r2SCAN run on GaP (space group F-43m), (111) cleavage, split across an interplanar gap of 2.36 Å, exposing gallium on one face and phosphorus on the opposite face finished: rigid decohesion energy at an opening of 0.15 Å = 0.094 J/m^2, rigid decohesion energy at an opening of 0.3 Å = 0.313 J/m^2, rigid decohesion energy at an opening of 0.45 Å = 0.591 J/m^2, rigid decohesion energy at an opening of 0.6 Å = 0.896 J/m^2, rigid decohesion energy at an opening of 0.8 Å = 1.304 J/m^2, rigid decohesion energy at an opening of 1.05 Å = 1.776 J/m^2
r2SCAN run on Mo (space group Im-3m), cleavage through a sheet of Mg on Mo sites in the (100) plane, 2.52 Mg per nm² or 1 per 4 primitive cells of the plane, neutral cell, cut between atomic planes 1.58 Å apart (remark: r2SCAN probably overstates the clean faces' magnetism) finished: rigid decohesion energy at an opening of 2.2 Å = 5.548 J/m^2, rigid separation energy in the large-separation limit = 6.607 J/m^2
r2SCAN run on Cu (space group Fm-3m), cleavage through a sheet of Ca on Cu sites in the (100) plane, 3.92 Ca per nm² or 1 per 4 primitive cells of the plane, neutral cell, cut between atomic planes 1.79 Å apart finished: rigid decohesion energy at an opening of 0.25 Å = 0.189 J/m^2, rigid decohesion energy at an opening of 0.45 Å = 0.499 J/m^2, rigid decohesion energy at an opening of 0.61 Å = 0.783 J/m^2, rigid decohesion energy at an opening of 0.65 Å = 0.854 J/m^2, rigid decohesion energy at an opening of 0.9 Å = 1.285 J/m^2, rigid decohesion energy at an opening of 1.4 Å = 1.960 J/m^2
r2SCAN run on TiSi (space group Pnma), (110) cleavage, FeB prototype, lattice setting b < c < a, cleavage between planes spaced 0.47 Å, both surfaces ending in Ti finished: rigid decohesion energy at an opening of 1.05 Å = 2.527 J/m^2, rigid decohesion energy at an opening of 1.4 Å = 3.096 J/m^2, rigid decohesion energy at an opening of 1.9 Å = 3.583 J/m^2, rigid decohesion energy at an opening of 2.6 Å = 3.948 J/m^2, rigid decohesion energy at an opening of 3.6 Å = 4.174 J/m^2, rigid separation energy in the large-separation limit = 4.276 J/m^2